{"formula": "Lu2Si2O7", "sg": "C2/m", "case": "at 3 GPa", "xc": "MGGAC", "effective mass of electrons [mₑ]": 0.50}
{"formula": "Ca₂AsI", "sg": "P3m1", "case": "shear strain of +1.12% between the [0001] and [1-100] directions", "xc": "r2SCAN+SOC", "remark": "doubtful", "effective mass of electrons [mₑ]": 0.76}
{"formula": "C₁₈H₈N₄O₂", "sg": "C2/m", "xc": "DFT-r2SCAN", "remark": "doubtful", "effective mass of electrons [mₑ]": 1.46}
{"formula": "ZrYNO₂", "sg": "I2₁2₁2₁", "xc": "mBJ", "effective mass of electrons [mₑ]": 0.69}
{"formula": "anorpiment (As2S3)", "sg": "P-1", "case": "at 0.5 GPa", "xc": "r2SCAN+D3(BJ)", "effective mass of electrons [mₑ]": 0.75}
{"formula": "Bi2PbO5", "sg": "Cmc21", "xc": "DFT-r2SCAN", "effective mass of electrons [mₑ]": 0.58}
{"formula": "Cd2GeS4", "sg": "I-42m", "xc": "TASK", "effective mass of electrons [mₑ]": 0.32}
{"formula": "Ba2TiSnO6", "sg": "P4/mmm", "xc": "PBEsol+U", "effective mass of electrons [mₑ]": 0.40}
{"formula": "ZnCuCsSe₂", "sg": "Cmme", "xc": "DFT-PBEsol", "effective mass of electrons [mₑ]": 0.38}
{"formula": "TlSrO₆Br", "sg": "P312", "xc": "MN15-L", "effective mass of electrons [mₑ]": 0.40}
{"formula": "LiH3O2", "sg": "C2/m", "case": "-1.5% biaxial strain in the (001) plane", "xc": "rev-vdW-DF2", "effective mass of electrons [mₑ]": 0.56}
{"formula": "GaAgSe₂O₈", "sg": "C2/m", "case": "ε = +3.6% along [001], all other strain components zero", "xc": "DFT-r2SCAN", "effective mass of electrons [mₑ]": 0.42}